[DFT-PBE] tetragonal ScAlN2 (P-4m2), (100) biaxial strain, ε_∥ = +1.5%, ε_⊥ = 0: calculated VBM–CBM gap = 2.18 eV